Computed values

compound & space group & case & functional & strain energy [meV/atom] & shear stress [GPa] \\
\hline
Hg$_3$SeTe$_2$ & No. 119 & shear strain of +2.4% between the [100] and [001] directions & MS2 & 1.138 & 0.475 \\